Computed values

Crystal	Space group	Case	Method	Remark	Specific surface energy [J/m2]
CrNaSe2	R3m	(11-20) face, 5.6 Å film	rMS-RPBEl	doubtful: it includes the strain energy of another functional's geometry	0.61
Mo6Nb2W	C2/m	(100) face, 12.1 Å film	r2SCAN	-	3.21
BaMo3Se3	P6_3/m	(0001) face, 11.2 Å film	r2SCAN	-	0.91
GaPSr	Pnma	(100) face, 10.8 Å film	HSE06	doubtful: it includes the strain energy of another functional's geometry	1.03
Mg2Sc6O	Fm-3m	(111) surface, 15.6 Å film	MACE-MPA-0 (machine-learned potential)	-	1.20
Ba2HN	P-3m1	(11-20) face, 5.8 Å film	PBEsol	-	0.65
Ta3Mo5	I4/mmm	(100) surface, 11.2 Å film	SevenNet-0 (machine-learned potential)	-	2.46
CuOY3	Cmcm	(100) face, 7.1 Å film	MACE-MPA-0 (machine-learned potential)	-	0.95
As2La3S	P-3m1	(10-10) face, 11.1 Å film	optPBE-vdW	doubtful: it includes the strain energy of another functional's geometry	1.59
Ca3N2	P-3m1	(10-11) face, 17.8 Å film	PBEsol	-	0.75
AlMgPt2	I4/mmm	(100) face, 10.2 Å film	HSE03+SOC	doubtful: it includes the strain energy of another functional's geometry	1.51
PtRu	P-6m2	(11-20) face, 4.1 Å film	PBEsol	-	2.73